First-principles data

## HfZrO4 [Pc], Sc_Hf–Y_Hf, polar orthorhombic phase, Hf and Zr in alternate (001) planes, charge 0, atom: Y with 7 O at 2.16 to 2.35 Å, part of the defect
r2SCAN ΔSCF results
remark: such values missed their lab check, which had only other elements
Y 3d binding energy minus that of yttrium substituting for hafnium in charge state -1: -0.04 eV
initial-state component of the Y 3d XPS chemical shift, referenced to yttrium substituting for hafnium in the -1 charge state: -0.05 eV
core-hole screening contribution to the Y 3d binding-energy shift with respect to substitutional Y_Hf with charge -1: 0.01 eV